First-principles data

[r2SCAN+rVV10] intact Ge–Ge bond close to the GeO2/Ge(001) interface, 1.1 Å into the Ge from interface 1, total charge 0, reaction: Ge-Ge + HCl → Ge-Cl + H-Ge (remark: one path at one site in one model; may include a change elsewhere in the stack; an end point may not be fully relaxed; not checked against measurements): forward barrier = 1.82 eV
[RPBE] near-interface Si dangling bond with three O neighbours in SiO2/Si(001) (model 3), 3.6 Å into the amorphous SiO2 from interface 2, total charge 0, reaction: Si• + H2S → Si-SH + H (remark: one path at one site in one model; no saddle lies above both ends; not checked against measurements): forward barrier = 0.27 eV, reverse barrier = 0.00 eV